Computed values

- KNa2Sb (space group Fm-3m), +1.6% biaxial strain in the (001) plane, other dimensions held: DFT (LDA) calculated minimum direct band gap 0.772 eV [measured: KNa2Sb (cubic, AlCu2Mn type, Fm-3m): band gap = 1.0 eV (p-type)]
- Ru3Sc2Ta (space group P4/mmm, No. 123): DFT-r2SCAN softest optical mode frequency at q = 0 (negative if unstable) 85.64 cm^-1
- Ca4PbTe5 (space group I4/mmm), +5.4% shear strain between [100] and [001]: DFT-HSE06 calculated minimum direct band gap 1.692 eV, elastic strain energy 5.326 meV atom⁻¹, tangential stress 0.959 GPa
- KCsGeCl6 (space group F-43m, No. 216): DFT-PBEsol total (electronic + ionic) dielectric constant 9.3
- BiSc2NaO6 (space group R3, No. 146): DFT (LDA) atomic volume 12.3 Å3/atom
- LaIn2 (space group Fd-3m): DFT-PBEsol atomic volume 26.3 Å3/atom
- ReCsCl6 (space group R-3, No. 148): rev-vdW-DF2 (remark: doubtful: it includes the strain energy of another functional's geometry) E_form -1.16 eV/atom
- Hf3S3Se2Te (space group Cm, No. 8): r²SCAN+D3(BJ) atomic volume 25.0 Å3/atom
- cubic VC: SCAN density of electronic states g(E) within roughly 0.4 eV on either side of the Fermi level 0.536 states/eV per atom
- Rh3Ru (space group P4/mmm, No. 123): DFT-HSE06 calculated band gap 0.00 eV
- Al4GaP5 (space group I-4, No. 82), (110) biaxial strain, ε = -0.5%: DFT-HSE06 calculated minimum direct band gap 2.754 eV
- L12 TiIr3 (space group Pm-3m), at 10 GPa: vdW-DF2 density of electronic states g(E) within roughly 0.2 eV on either side of the Fermi level 0.776 states/eV per atom, average Fermi velocity 4.506 10⁵ m/s
- Ag2Y2Sr3O5Se2 (space group I4/mmm, No. 139): DFT (LDA) (remark: doubtful: it includes the strain energy of another functional's geometry) E_form -2.54 eV/atom
- CoS (space group P4/nmm, No. 129): rVV10 density of electronic states g(E) within roughly 0.4 eV on either side of the Fermi level 0.884 states/eV per atom, spin polarization ratio near the Fermi energy 23.94 %, frequency of the highest optical mode at Γ in the computed cell 359.5 cm^-1, largest single-site spin moment (m_max) 0.432 Bohr magnetons
- MgCdTe2 (space group P-4m2): DFT-r2SCAN mass per unit volume 4.715 g/cm³, mean nearest-neighbour (NN) spacing 2.809 Å, average distance between Cd and its 4 nearest neighbours 2.841 Å, average distance between Mg and its 4 nearest neighbours 2.798 Å
- Co2CdP2 (space group I4/mmm, No. 139), (100) biaxial strain, ε = -0.75%: DFT-r2SCAN cell length c 8.762 Å, mass per unit volume 7.409 g/cm³, mean nearest-neighbour (NN) spacing 2.349 Å, distance from phosphorus to the closest atom in its first coordination shell 2.210 Å, longest P–neighbour distance in the first coordination sphere 2.224 Å, strain perpendicular to the (100) plane 0.734 %
- SnSi6C (space group Pm): GFN1-xTB (tight binding) (remark: without LO-TO splitting) highest Γ-point phonon frequency 605 cm^-1
- Ti3SiC (space group Pm-3m, No. 221): DFT-HSE06 softest optical mode frequency at q = 0 (negative if unstable) 72.34 cm^-1
- MoTaSi (space group Cmcm, No. 63): HSEsol+SOC density of electronic states g(E) within roughly 0.2 eV on either side of the Fermi level 0.375 states/eV per atom
- Ge2Bi2STe4 (space group R3m): rVV10 atomic volume 31.6 Å3/atom
- Ga3AlAsBi3 (space group Pmm2, No. 25), constrained to the Ga3AlAsSb3 lattice: DFT-HSE06 density of electronic states g(E) within roughly 0.2 eV on either side of the Fermi level 0.008 states/eV per atom
- TeSe5 (space group C2, No. 5): DFT-PBEsol (remark: doubtful: the gap is so narrow that the bands may be inverted) directional harmonic mean hole mass ⟨1/m_h*⟩⁻¹ 0.182 m0
- ZrTaNb2N4 (space group Pmm2): MACE-MPA-0 (machine-learned potential) (remark: without LO-TO splitting) highest Γ-point phonon frequency 637 cm^-1
- BiTl2Ag3O6 (space group C2/m, No. 12): PET-OMAD-S (machine-learned potential) (remark: without LO-TO splitting) highest Γ-point phonon frequency 535 cm^-1
- Ba2Cs2AsSb (space group P4mm, No. 99), pressurized to 2 GPa: r²SCAN+D4 (remark: doubtful) total (electronic + ionic) dielectric constant 12.2
- hcp Ag (space group P63/mmc), +1.5% shear strain between [11-20] and [0001]: DFT-PBEsol softest optical mode frequency at q = 0 (negative if unstable) 68.28 cm^-1
- YTiN2 (space group R-3m): PET-MAD-S 1.6 (machine-learned potential) atomic volume 11.8 Å3/atom
- Zn2Sb2O7 (space group C2/c, No. 15): DD-RSH-CAM+SOC calculated minimum direct band gap 5.430 eV
- Sn2CuSb (space group R-3m, No. 166): PET-OMat-S (machine-learned potential) (remark: without LO-TO splitting) highest Γ-point phonon frequency 137 cm^-1
- BSi2As (space group I-42d), +1.5% biaxial strain in the (001) plane: B3PW91 calculated minimum direct band gap 1.085 eV, elastic strain energy 5.116 meV atom⁻¹, avg. in-plane stress (+ = tension) 3.380 GPa
- HfMo3S7Te (space group P3m1, No. 156): rVV10 density of electronic states g(E) within roughly 0.4 eV on either side of the Fermi level 0.167 states/eV per atom, G_H 26.93 GPa, E_VRH 69.02 GPa, elastic tensor component C11 165.4 GPa, elastic tensor component C12 59.13 GPa, elastic tensor component C13 11.95 GPa
- TiHf3S8 (space group C2/m, No. 12): DFT-PBEsol G_H 47.38 GPa, E_VRH 115.3 GPa, polycrystalline Poisson's ratio ν (Hill average) 0.217, polycrystalline P-wave velocity 4.818 km/s, transverse sound velocity v_t of the polycrystalline aggregate 2.896 km/s, Debye temperature derived from elastic moduli 348.0 K